1. tungsten(IV) sulfide, freestanding sheet: DFT (PBE) E_vac − E_VBM 5.73 eV
2. yttrium orthoniobate (space group P2₁, No. 4), (100) facet, 10.2 Å thick film: DFT (PBE) E_vac − E_VBM 6.85 eV
3. Ge₂Si₅C (space group I-4, No. 82), (100) facet, 10.5 Å thick film: SCAN E_vac − E_VBM 5.03 eV
4. ordered In₀.₅Al₀.₅P (space group Pmc2₁, No. 26), (110) facet, 10.4 Å thick film: HSE03 E_vac − E_VBM 5.80 eV